Computed values

hexagonal close-packed Ru, (11-20) top surface, current along [0001], single crystal with fully diffuse surfaces | r2SCAN + a Boltzmann size-effect model | 295 K resistivity of a 5 nm-thick film: 8.09 μΩ-cm | 295 K resistivity of a 10 nm-thick film: 6.89 μΩ-cm | 295 K resistivity of a 20 nm-thick film: 6.21 μΩ-cm